{"formula": "W2GeSi3", "sg": "P4/nmm", "xc": "PET-OMAD-S (machine-learned potential)", "C44 [GPa]": 160.6, "Poisson's ratio (Voigt–Reuss–Hill average)": 0.192, "speed of sound (longitudinal, polycrystalline) [km s⁻¹]": 6.331, "v_t (polycrystal) [km s⁻¹]": 3.909, "θ_D from elastic constants [K]": 535.7}